According to PBEsol, AgBaSSeTeY in Cmc2₁ has a volume of 26 Å³ per atom.
According to HSE06, MgLu2IrO6 in R-3 has a largest spin moment on one atom of 0.579 μB.
According to HSE06, MoNbSi₆W in Fmm2 has an energy of formation of -0.5 eV per atom.
At the MACE-MPA-0 (machine-learned potential) level, AlGa₂Na₃O₆ in C2/m shows a volume of 10 Å³ per atom.
At the MACE-MPA-0 (machine-learned potential) level, AsSc₂ in P4/nmm shows a lowest optical phonon at the zone centre (negative if imaginary) of 98.58 cm⁻¹.
According to SOGGA, AcK₂LaTe₄ in P2/m has a hole mass (harmonic mean over directions) of 0.438 m_e.
According to PBEsol, FrLuSe2 in R-3m (+0.8% biaxial strain in the (10-10) plane) has a static permittivity of 14.
According to PBEsol, AlInO₆Sc₂ in P2₁/c has an energy of formation of -2.9 eV per atom.
According to vdW-DF3-opt2, H₆NaRuY in F4̄3m (under biaxial strain of -2.4% in the (111) plane) has a volume of 9 Å³ per atom.
According to LDA, KNaRbSb in P6₃mc has a volume of 36 Å³ per atom.
At the optB88-vdW level, InMnV in I4mm shows a density of states within about 0.2 eV of the Fermi level of 1.101 states/eV per atom and a mean Fermi velocity of 2.019 10⁵ m/s.
At the r2SCAN level, BaSrAg4Ge2Si2 in Amm2 shows an energy of formation of -0.3 eV per atom.